First-principles data

With rev-vdW-DF2, we obtain for a sheet of TaSnS4 (P2/m) (1 layer) a density of states within about 0.2 eV of the Fermi energy of 0.443 states/eV per atom. With DFT-PBE, we obtain for L10 AuPd (remark: doubtful) a density of states within about 0.2 eV of the Fermi energy of 0.646 states/eV per atom.